Calculations on rhombohedral HgCo(CO3)2 [R-3] with r²SCAN+U yield an electrons per atom (filled shells, O 2p) of 4.8 and a band centre from the valence band top (filled shells, O 2p) of -4.17 eV.

Calculations on orthorhombic Hf2AgAu [Pmma] with r2SCAN yield an electrons per atom (filled shells, Hf 5d) of 3.1, a band centre from the Fermi level (filled shells, Hf 5d) of -1.94 eV, an electrons per atom (filled shells, Ag 4d) of 9.7, a band centre from the Fermi level (filled shells, Ag 4d) of -5.47 eV, an electrons per atom (filled shells, Au 5d) of 9.5 and a band centre from the Fermi level (filled shells, Au 5d) of -5.29 eV.

Calculations on rhombohedral K2AtBr [R-3m] with r²SCAN+rVV10 yield an electrons per atom (filled shells, K 3p) of 6.0, a band centre from the valence band top (filled shells, K 3p) of -12.71 eV, an electrons per atom (filled shells, At 6p) of 5.7, a band centre from the valence band top (filled shells, At 6p) of -0.67 eV, an electrons per atom (filled shells, Br 4p) of 5.8 and a band centre from the valence band top (filled shells, Br 4p) of -1.74 eV.

With r2SCAN, we obtain for monoclinic TaPd8Au2 [C2/m] an electrons per atom (filled shells, Ta 5d) of 3.5, a band centre from the Fermi level (filled shells, Ta 5d) of -3.61 eV, an electrons per atom (filled shells, Pd 4d) of 9.3, a band centre from the Fermi level (filled shells, Pd 4d) of -2.84 eV, an electrons per atom (filled shells, Au 5d) of 9.7 and a band centre from the Fermi level (filled shells, Au 5d) of -4.22 eV.

Calculations on wadeite-type Rb2TiSi3O9 with r2SCAN yield an electrons per atom (filled shells, O 2p) of 5.1 and a band centre from the valence band top (filled shells, O 2p) of -2.53 eV.

With r2SCAN, we obtain for cubic Rb2CuRhF6 [Fm-3m] an electrons per atom (filled shells, F 2p) of 5.7 and a band centre from the valence band top (filled shells, F 2p) of -5.37 eV.

Calculations on monoclinic Zr3Co4Ga2 [C2/m] with r2SCAN yield an electrons per atom (filled shells, Zr 4d) of 3.1, a band centre from the Fermi level (filled shells, Zr 4d) of -2.27 eV, an electrons per atom (filled shells, Co 3d) of 7.9, a band centre from the Fermi level (filled shells, Co 3d) of -2.18 eV, an electrons per atom (filled shells, Ga 4s) of 1.2 and a band centre from the Fermi level (filled shells, Ga 4s) of -7.46 eV.

Calculations on orthorhombic La4GaSnO [Cmcm] with r2SCAN yield an electrons per atom (filled shells, La 5d) of 1.9, a band centre from the Fermi level (filled shells, La 5d) of -2.05 eV, an electrons per atom (filled shells, La 4f) of 0.2, a band centre from the Fermi level (filled shells, La 4f) of -2.07 eV, an electrons per atom (filled shells, Ga 4s) of 1.2 and a band centre from the Fermi level (filled shells, Ga 4s) of -5.78 eV.

With r2SCAN, we obtain for Nb2CoRh5 [Amm2] an electrons per atom (filled shells, Nb 4d) of 4.1, a band centre from the Fermi level (filled shells, Nb 4d) of -2.96 eV, an electrons per atom (filled shells, Co 3d) of 7.7, a band centre from the Fermi level (filled shells, Co 3d) of -2.36 eV, an electrons per atom (filled shells, Rh 4d) of 8.2 and a band centre from the Fermi level (filled shells, Rh 4d) of -3.02 eV.

Calculations on calcium metaborate(II) with r2SCAN yield an electrons per atom (filled shells, B 2p) of 1.1, a band centre from the valence band top (filled shells, B 2p) of -4.72 eV, an electrons per atom (filled shells, O 2p) of 5.0 and a band centre from the valence band top (filled shells, O 2p) of -2.57 eV.

With r2SCAN, we obtain for orthorhombic Pt13Cu3 [Amm2] an electrons per atom (filled shells, Pt 5d) of 9.0, a band centre from the Fermi level (filled shells, Pt 5d) of -3.38 eV, an electrons per atom (filled shells, Cu 3d) of 9.7 and a band centre from the Fermi level (filled shells, Cu 3d) of -2.21 eV.

With r2SCAN, we obtain for orthorhombic KTiTaO5 [Pnma] an electrons per atom (filled shells, K 3p) of 6.0, a band centre from the valence band top (filled shells, K 3p) of -11.22 eV, an electrons per atom (filled shells, Ti 3d) of 2.0, a band centre from the valence band top (filled shells, Ti 3d) of -2.73 eV, an electrons per atom (filled shells, Ta 5d) of 2.4 and a band centre from the valence band top (filled shells, Ta 5d) of -3.14 eV.

Calculations on tetragonal Ni14AlAs [P4/mmm] with r2SCAN yield an electrons per atom (filled shells, As 4p) of 3.7 and a band centre from the Fermi level (filled shells, As 4p) of -5.82 eV.

Calculations on tetragonal Mg4Au5Zn [P4/mmm] with r2SCAN yield an electrons per atom (filled shells, Au 5d) of 9.8, a band centre from the Fermi level (filled shells, Au 5d) of -5.09 eV, an electrons per atom (filled shells, Zn 3d) of 10 and a band centre from the Fermi level (filled shells, Zn 3d) of -7.90 eV.

With r2SCAN, we obtain for ZnCr2Se2S2 [F-43m] an electrons per atom (filled shells, Zn 3d) of 10, a band centre from the valence band top (filled shells, Zn 3d) of -6.84 eV, an electrons per atom (filled shells, Cr 3d) of 4.7, a band centre from the valence band top (filled shells, Cr 3d) of -2.12 eV, an electrons per atom (filled shells, Se 4p) of 4.7 and a band centre from the valence band top (filled shells, Se 4p) of -2.77 eV.

With r²SCAN+rVV10, we obtain for orthorhombic Cs2KPtO2 [Pnnm] an electrons per atom (filled shells, O 2p) of 5.2 and a band centre from the valence band top (filled shells, O 2p) of -3.37 eV.

Calculations on tetragonal La2RuRhB2N2 [P-4m2] with r2SCAN yield an electrons per atom (filled shells, La 5d) of 1.6, a band centre from the Fermi level (filled shells, La 5d) of -3.25 eV, an electrons per atom (filled shells, La 4f) of 0.2, a band centre from the Fermi level (filled shells, La 4f) of -2.44 eV, an electrons per atom (filled shells, Ru 4d) of 7.3 and a band centre from the Fermi level (filled shells, Ru 4d) of -2.19 eV.

With r²SCAN+rVV10, we obtain for cubic Sr3AsCl3 [Pm-3m] an electrons per atom (filled shells, As 4s) of 1.7, a band centre from the valence band top (filled shells, As 4s) of -9.02 eV, an electrons per atom (filled shells, As 4p) of 5.1, a band centre from the valence band top (filled shells, As 4p) of -0.93 eV, an electrons per atom (filled shells, Cl 3p) of 5.8 and a band centre from the valence band top (filled shells, Cl 3p) of -4.39 eV.

With r2SCAN, we obtain for LaAg2Al10 [Fmmm] an electrons per atom (filled shells, La 5d) of 2.4, a band centre from the Fermi level (filled shells, La 5d) of -2.70 eV, an electrons per atom (filled shells, La 4f) of 0.2, a band centre from the Fermi level (filled shells, La 4f) of -1.06 eV, an electrons per atom (filled shells, Ag 4d) of 9.7 and a band centre from the Fermi level (filled shells, Ag 4d) of -6.32 eV.

Calculations on monoclinic Er4Ni2InGe4 [C2/m] with r2SCAN yield an electrons per atom (filled shells, In 5p) of 2.1, a band centre from the Fermi level (filled shells, In 5p) of -3.14 eV, an electrons per atom (filled shells, Ge 4s) of 1.3, a band centre from the Fermi level (filled shells, Ge 4s) of -9.07 eV, an electrons per atom (filled shells, Ge 4p) of 3.1 and a band centre from the Fermi level (filled shells, Ge 4p) of -3.07 eV.

With r2SCAN, we obtain for monoclinic YMg3Ag2 [C2/m] an electrons per atom (filled shells, Y 4d) of 2.4, a band centre from the Fermi level (filled shells, Y 4d) of -1.71 eV, an electrons per atom (filled shells, Ag 4d) of 9.8 and a band centre from the Fermi level (filled shells, Ag 4d) of -5.38 eV.

With r²SCAN+rVV10, we obtain for rhombohedral Sn4SbP2 [R-3m] an electrons per atom (filled shells, Sn 5s) of 1.6, a band centre from the Fermi level (filled shells, Sn 5s) of -6.67 eV, an electrons per atom (filled shells, Sn 5p) of 2.1, an electrons per atom (filled shells, Sb 5s) of 1.6, a band centre from the Fermi level (filled shells, Sb 5s) of -9.29 eV and an electrons per atom (filled shells, Sb 5p) of 3.5.

With r2SCAN, we obtain for Ba2Mg3H10 [C2/m] an electrons per atom (filled shells, Ba 5p) of 6.0, a band centre from the valence band top (filled shells, Ba 5p) of -11.70 eV, an electrons per atom (filled shells, H 1s) of 1.7 and a band centre from the valence band top (filled shells, H 1s) of -1.90 eV.

Calculations on monoclinic Bi6MgO7(PO4)2 [C2] with r2SCAN yield an electrons per atom (filled shells, O 2p) of 5.0 and a band centre from the valence band top (filled shells, O 2p) of -2.54 eV.

Calculations on hexagonal PaOsSn [P-62m] with r2SCAN yield an electrons per atom (filled shells, Pa 6d) of 3.1, a band centre from the Fermi level (filled shells, Pa 6d) of -3.16 eV, an electrons per atom (filled shells, Pa 5f) of 1.6, a band centre from the Fermi level (filled shells, Pa 5f) of -1.64 eV, an electrons per atom (filled shells, Os 5d) of 7.0 and a band centre from the Fermi level (filled shells, Os 5d) of -2.67 eV.

Calculations on orthorhombic LaMn2GeN [Cmcm] with r2SCAN yield an electrons per atom (filled shells, Ge 4s) of 1.4, a band centre from the valence band top (filled shells, Ge 4s) of -9.23 eV, an electrons per atom (filled shells, Ge 4p) of 3.5, a band centre from the valence band top (filled shells, Ge 4p) of -2.94 eV, an electrons per atom (filled shells, N 2p) of 4.2 and a band centre from the valence band top (filled shells, N 2p) of -3.88 eV.

With r2SCAN, we obtain for orthorhombic TiZnSn [Amm2] an electrons per atom (filled shells, Ti 3d) of 3.2, a band centre from the Fermi level (filled shells, Ti 3d) of -1.58 eV, an electrons per atom (filled shells, Zn 3d) of 9.9, a band centre from the Fermi level (filled shells, Zn 3d) of -7.71 eV, an electrons per atom (filled shells, Sn 5s) of 1.5 and a band centre from the Fermi level (filled shells, Sn 5s) of -8.15 eV.

With r2SCAN, we obtain for monoclinic lanthanum titanium oxynitride [P2_1] an electrons per atom (filled shells, O 2p) of 4.9, a band centre from the valence band top (filled shells, O 2p) of -3.33 eV, an electrons per atom (filled shells, N 2p) of 4.0 and a band centre from the valence band top (filled shells, N 2p) of -1.93 eV.

With r²SCAN+U, we obtain for monoclinic ZnMnF4 [P2_1/c] an electrons per atom (filled shells, Zn 3d) of 10, a band centre from the valence band top (filled shells, Zn 3d) of -4.44 eV, an electrons per atom (filled shells, Mn 3d) of 5.1, a band centre from the valence band top (filled shells, Mn 3d) of -1.62 eV, an electrons per atom (filled shells, F 2p) of 5.8 and a band centre from the valence band top (filled shells, F 2p) of -4.39 eV.

Calculations on monoclinic Zr2AuGa3 [Cm] with r2SCAN yield an electrons per atom (filled shells, Zr 4d) of 3.1, a band centre from the Fermi level (filled shells, Zr 4d) of -2.00 eV, an electrons per atom (filled shells, Au 5d) of 9.5, a band centre from the Fermi level (filled shells, Au 5d) of -5.60 eV, an electrons per atom (filled shells, Ga 4s) of 1.0 and a band centre from the Fermi level (filled shells, Ga 4s) of -7.30 eV.

Calculations on orthorhombic La2AcGaN4 [Cmcm] with r2SCAN yield an electrons per atom (filled shells, La 5d) of 1.5, a band centre from the valence band top (filled shells, La 5d) of -2.05 eV, an electrons per atom (filled shells, La 4f) of 0.2, a band centre from the valence band top (filled shells, La 4f) of -1.17 eV, an electrons per atom (filled shells, Ga 4s) of 0.8 and a band centre from the valence band top (filled shells, Ga 4s) of -7.66 eV.

Calculations on monoclinic La4AsPTe2 [P2/m] with r²SCAN+rVV10 yield an electrons per atom (filled shells, La 5d) of 2.0, an electrons per atom (filled shells, La 4f) of 0.2, a band centre from the Fermi level (filled shells, La 4f) of -2.26 eV, an electrons per atom (filled shells, As 4s) of 1.5, a band centre from the Fermi level (filled shells, As 4s) of -10.54 eV and an electrons per atom (filled shells, As 4p) of 3.7.